Calculated properties

OH-terminated a-MoO<sub>3</sub> (4.1 OH/nm²) as a model for molybdenum native oxide, reaction aniline → C6H7N(H)* (in which the surface's O-H bond parts, with what it took from the surface in brackets), in-plane cell area 1.46 nm²; r2SCAN+rVV10 (remark: one patch of a glass that a learned potential made); bond distance of the new N-H bond in the final state 1.08 Å
OH/NH-terminated β-Si<sub>3</sub>N<sub>4</sub>(0001) (6.0 OH/nm², 6.0 NH/nm²), etch step (*N)SiF3 + HCl(g) → *NH + SiClF3(g) (HCl breaking the last Si-N back bond; once the site has reacted with 2 HF), A<sub>cell</sub> = 1.50 nm²; r2SCAN+rVV10 (remark: the reference surface relaxed to a lower form; the surface is metastable, as it has a lower form); r(N–H) (newly formed bond, product) 1.02 Å